DFT results

DD-RSH-CAM gives P on Zr's site in monoclinic ZrO2 [P21/c] (remark: this method missed its lab check) a most positive stable charge of 1 e and a lowest charge state that is stable of -1 e.
r2SCAN with HSE06 band edges gives the point defect Sc(Zn) in wurtzite ZnO [P6_3mc] (remark: a further charge may be stable; this method missed its lab check) a most positive stable charge of 1 e and a lowest charge state that is stable of 0.00 e.
HSE06 hybrid DFT predicts that the point defect Ni(i) in ZB GaAs (remark: a lower state may be missing; a further charge may be stable; this method missed its lab check) has a most positive stable charge of 1 e and a lowest charge state that is stable of 0.00 e.
DD-RSH-CAM predicts that the point defect Pt(i) in 4H-SiC (remark: a lower state may be missing; a further charge may be stable; this method missed its lab check) has a most positive stable charge of 2 e and a lowest charge state that is stable of 0.00 e.